Relaxed structures from a DFT study of these cases:
- a 2-atom Fe cluster on bare β-Si3N4(0001)
- a single Fe adatom on bare β-Si3N4(0001)
- a 3-atom Fe cluster on bare β-Si3N4(0001)
- a 4-atom Fe cluster on bare β-Si3N4(0001)
- a 5-atom Fe cluster on bare β-Si3N4(0001)
- a 6-atom Fe cluster on bare β-Si3N4(0001)

They can include metastable forms and reference structures, such as a clean host or a free molecule. Learned potentials proposed many of the starting structures, and made any amorphous part.

A slab (Fe6H18N60Si45, net moment 16 μB), relaxed in rev-vdW-DF2 with the first 60 atoms held:
129
Lattice="13.1581 0 0 -6.5791 11.3953 0 0 0 25.8" pbc="T T F"
H 10.907 0.976 2
H 6.859 1.36 2
H 1.971 1.461 2
H 4.328 4.775 2
H 0.28 5.159 2
H 8.55 5.26 2
H -2.251 8.573 2
H 6.859 8.957 2
H 1.971 9.058 2
H 4.547 1.866 2.36
H -0.658 2.726 2.36
H 9.269 3.005 2.36
H -2.032 5.664 2.36
H 5.922 6.525 2.36
H 2.69 6.803 2.36
H 4.547 9.463 2.36
H -0.657 10.323 2.36
H -3.889 10.601 2.36
N 8.772 0 3.197
Si 10.487 0.212 3.197
Si 7.731 1.379 3.197
Si 1.52 2.207 3.197
N -0.204 2.392 3.197
N 4.609 2.426 3.197
N 8.752 2.779 3.197
N 2.193 3.798 3.197
Si 3.908 4.011 3.197
Si 1.152 5.177 3.197
Si 8.099 6.006 3.197
N -1.97 6.225 3.197
N 6.376 6.19 3.197
N 2.173 6.577 3.197
N -4.386 7.597 3.197
Si -2.672 7.809 3.197
Si 7.731 8.975 3.197
Si 1.52 9.804 3.197
N -0.204 9.989 3.197
N 4.609 10.023 3.197
N -4.406 10.375 3.197
N 4.386 0 4.649
N 10.985 1.02 4.649
N 1.97 1.372 4.649
N 6.782 1.406 4.649
Si 5.059 1.591 4.649
Si -1.152 2.42 4.649
Si 9.251 3.586 4.649
N -2.193 3.798 4.649
N 4.406 4.818 4.649
N 0.203 5.205 4.649
N 8.549 5.171 4.649
Si -1.52 5.39 4.649
Si 5.427 6.218 4.649
Si 2.672 7.384 4.649
N 4.386 7.597 4.649
N -2.173 8.617 4.649
N 1.97 8.969 4.649
N 6.782 9.003 4.649
Si 5.059 9.188 4.649
Si -1.152 10.017 4.649
Si -3.908 11.183 4.649
N 8.781 0.016 6.149
Si 10.52 0.212 6.137
Si 7.757 1.418 6.088
Si 1.483 2.199 6.115
N -0.235 2.382 6.126
N 4.658 2.419 6.134
N 8.743 2.833 6.135
N 2.193 3.797 6.147
Si 3.913 3.993 6.084
Si 1.145 5.199 6.097
Si 8.069 6.001 6.091
N -1.934 6.211 6.116
N 6.337 6.159 6.127
N 2.145 6.625 6.131
N 8.762 7.589 6.122
Si -2.668 7.771 6.089
Si 7.733 8.979 6.115
Si 1.536 9.815 6.091
N -0.189 9.982 6.091
N 4.617 10.004 6.127
N -4.398 10.383 6.085
N -2.215 8.627 7.508
Si -1.146 9.956 7.534
Si -3.869 11.195 7.518
N 4.44 0.003 7.598
N 10.938 1.033 7.601
N 1.993 1.377 7.555
N 6.835 1.362 7.593
Si 5.117 1.598 7.627
Si -1.185 2.443 7.626
N -2.196 3.837 7.645
N 4.36 4.791 7.577
N 0.202 5.11 7.567
N 8.586 5.244 7.57
N 4.362 7.584 7.608
N 1.948 9.036 7.621
N 6.818 8.998 7.584
Si 5.078 9.157 7.614
Si 9.247 3.637 7.672
Si -1.536 5.452 7.691
Si 5.42 6.205 7.665
Si 2.639 7.395 7.674
Si 3.802 3.824 8.844
Si 1.333 5.21 8.829
Si 7.936 6.199 8.835
Si 8.003 1.477 8.852
Si 1.31 10.018 8.867
N -4.133 10.229 8.916
N -0.203 2.358 9.042
Si -2.662 7.806 9.027
N 4.627 9.994 9.045
Si 1.481 2.04 9.128
N 4.564 2.365 9.094
N 8.78 2.86 9.106
N 6.332 6.173 9.078
N -1.954 6.313 9.065
N 2.194 6.558 9.075
Si 7.721 9.073 9.119
N -0.34 10.022 9.096
Si 10.658 0.229 9.167
N 8.779 0.013 9.34
N 2.156 3.754 9.305
N 8.741 7.619 9.311
Fe -2.273 10.304 9.843
Fe 6.006 10.256 10.277
Fe -4.949 11.308 10.273
Fe -0.573 1.101 10.401
Fe 3.601 1.223 10.398
Fe -3.346 11.136 11.926
